Computed values

When Mg1 Pt5 [Cmmm] (under uniaxial strain of +1.5% in the [100] direction, other dimensions fixed) is calculated with r2SCAN+SOC, the computed VBM–CBM gap is 0.00 eV. When Nb1 S8 Sn3 [P3̄m1] (pressurized to 1 GPa) is calculated with HSE06+D3(BJ), the computed VBM–CBM gap is 0.00 eV. When Ba2 O6 Sr1 W1 [C2/m] is calculated with HSE06, the computed VBM–CBM gap is 4.35 eV. When K2 Nb1 O6 Ta1 [Imm2] (+2% biaxial strain parallel to (010), zero out-of-plane strain) is calculated with DD-r2SCANH+SOC, the computed VBM–CBM gap is 4.48 eV. In the lab, unstrained KTa0.5Nb0.5O3 (alloy) shows a band gap of 3.6 eV. We ran r2SCAN on Ge2 N2 O1 [Cmc2₁] and found that its computed VBM–CBM gap is 3.39 eV. We ran HSE06 on Hf3NbCN3 [Pmm2] and found that its computed VBM–CBM gap is 0.00 eV. We ran HSE06+D3(BJ) on Cu1 F3 [C2/m] (-2.4% biaxial strain parallel to (001), zero out-of-plane strain) and found that its computed VBM–CBM gap is 3.81 eV. When ZrGe2O6 [P-31m] (+6.75% shear strain between [11-20] and [0001]) is calculated with mTASK, the computed VBM–CBM gap is 4.99 eV. When Hf2Ru [P-3m1] is calculated with WC, the computed VBM–CBM gap is 0.00 eV. We ran HSE06 on Cd1 In1 Li1 Se3 [Cm] (under biaxial strain of +1.2% in the (001) plane) and found that its computed VBM–CBM gap is 2.01 eV. We ran HSE06 on Cs1 O8 S2 Y1 [P3̄m1] and found that its computed VBM–CBM gap is 7.19 eV. When L10 AuCu [P4/mmm] (-2.4% axial strain in the [001] direction) is calculated with GW (G0W0 from PBE), the computed VBM–CBM gap is 0.00 eV. We ran DD-r2SCANH on Cd1 La1 Lu1 O6 Si1 [R3] (using the MgLaLuSiO₆ cell parameters) and found that its computed VBM–CBM gap is 7.25 eV. When Hg5 Se1 Te4 [Imm2] (using the Cd₅SeTe₄ cell parameters) is calculated with LAK, the computed VBM–CBM gap is 0.00 eV. We ran HSE06 on Al1 Cu1 Mg2 S4 [I4̄2m] and found that its computed VBM–CBM gap is 3.48 eV. When Cs4 Ge1 S6 Si1 [Cm] (pressurized to 2 GPa) is calculated with DD-r2SCANH, the computed VBM–CBM gap is 4.88 eV. We ran LDA on GaAl5 [P-3m1] and found that its computed VBM–CBM gap is 0.00 eV. When L12 TiPt3 [Pm-3m] (+2% uniaxial strain along [111], other dimensions held) is calculated with PBEsol+DMFT, the computed VBM–CBM gap is 0.00 eV. We ran HSE06 on Al1 O1 Sr3 [Pm3̄m] (using the Sr₃InO cell parameters) and found that its computed VBM–CBM gap is 0.00 eV. We ran HSE06 on Cu1 Ni2 Sn1 [I4/mmm] (under biaxial strain of +2% in the (001) plane) (remark: doubtful: it relaxed to a cell whose proportions differ from the given one's by over 8%) and found that its computed VBM–CBM gap is 0.00 eV. When Ag1 Sr1 Zn1 [P4/nmm] (using the SrPtZn cell parameters) is calculated with HSE06, the computed VBM–CBM gap is 0.00 eV. We ran HSE12s on SrAg2Se2 [P-3m1] (on the lattice of SrAg2S2) and found that its computed VBM–CBM gap is 1.78 eV. We ran HSE12s on Au2 Mg1 Y1 Zn2 [P3̄m1] and found that its computed VBM–CBM gap is 0.00 eV. When MgCN2 [R-3m] is calculated with r2SCAN, the computed VBM–CBM gap is 4.29 eV.